AlHfW (P-6m2, No. 187) by DFT (PBEsol) → frequency of the lowest Γ-point optical mode (negative values denote imaginary frequencies) -72.10 cm-1
wurtzite indium(III) nitride by r2SCAN meta-GGA → frequency of the lowest Γ-point optical mode (negative values denote imaginary frequencies) 87.18 cm-1
YScAlN3 (P3m1) by DFT (PBEsol) → frequency of the lowest Γ-point optical mode (negative values denote imaginary frequencies) 146.6 cm-1
InB2Sb2As (Imm2) by DFT (PBEsol) → frequency of the lowest Γ-point optical mode (negative values denote imaginary frequencies) 60.44 cm-1